First-principles data

crystal	case	method	remark	electric quadrupole coupling constant C_Q of the O-17 nucleus [MHz]	quadrupolar asymmetry parameter η_Q
amorphous InGaZnO4 of low density (4.75 g/cm³)	O atom (bonded to 2 Ga and 1 Zn at 1.83 to 1.99 Å) (the higher in coupling of 2 such), defect-free, quenched sample 1	r2SCAN	such values missed their lab check; a learned potential made the glass	4.86	0.36